Formula, Theory, Remark, Result
RbO(011) [Immm]/CuSbS₂(001) [Pnma] stack, r2SCAN+rVV10, -, work of separation (WoS) 0.51 J/m2; shortest interfacial contact distance 3.27 angstrom; interfacial dipole shift -3.45 eV
Ta₂C(011̄1) [P3̄m1]/CuAlO₂(011̄2) [R3̄m] stack, r2SCAN+rVV10, this method failed a lab check: work of separation, work of separation (WoS) 1.85 J/m2
AgAlTe₂(110) [I4̄2d]/MoSe₂(0001) [P6₃/mmc] stack, r2SCAN+rVV10, -, work of separation (WoS) 0.21 J/m2; shortest interfacial contact distance 3.48 angstrom; interfacial dipole shift -0.09 eV
TbTe(100) [Fm3̄m]/ThSe(100) [Fm3̄m] stack, r2SCAN+rVV10, -, work of separation (WoS) 1.10 J/m2; shortest interfacial contact distance 3.17 angstrom; contact potential difference Φ(TbTe) − Φ(ThSe) 0.86 eV
Ir₃Si₄(100) [Pnma]/MgO(100) [Fm3̄m] stack, r2SCAN+rVV10, this method failed a lab check: work of separation, work of separation (WoS) 1.12 J/m2
Cmcm Pd3Te2(010) on Pm-3m BaSnO3(110), r2SCAN+rVV10, this method failed a lab check: work of separation, work of separation (WoS) 0.97 J/m2
TaSb₂(101̄) [C2/m]/MnIr(110) [P4/mmm] stack, r2SCAN+rVV10, -, work of separation (WoS) 2.54 J/m2; shortest interfacial contact distance 2.59 angstrom; contact potential difference Φ(TaSb₂) − Φ(MnIr) -0.03 eV
P-4m2 InGaP2(100) [zincblende (110)] on F-43m ZnSe(110), r2SCAN+rVV10, -, interfacial separation energy per unit area 1.46 J/m2; shortest interfacial contact distance 2.31 angstrom; potential step due to the interface dipole 0.16 eV
Rb₂Se(110) [Fm3̄m]/BaTe₂(112) [I4/mcm] stack, r2SCAN+rVV10, -, work of separation (WoS) 0.44 J/m2; shortest interfacial contact distance 3.28 angstrom; interfacial dipole shift -1.44 eV
Na(110) on CoSi(110) (FeSi structure), r2SCAN+rVV10, -, interfacial cleavage energy 1.56 J/m2; W_adh (upper limit 2 × metal surface energy) 0.53 J/m2; equilibrium wetting angle θeq 0 degrees; film–substrate separation 1.76 angstrom
CaH₂(100) [Pnma]/YN(100) [Fm3̄m] stack, r2SCAN+rVV10, -, work of separation (WoS) 1.37 J/m2; shortest interfacial contact distance 2.20 angstrom; interfacial dipole shift 0.94 eV
Zr₃GeO₈(001) [I4̄2m]/CaZn₂As₂(0001) [P3̄m1] stack, r2SCAN+rVV10, -, work of separation (WoS) 0.51 J/m2; shortest interfacial contact distance 2.17 angstrom; interfacial dipole shift -0.76 eV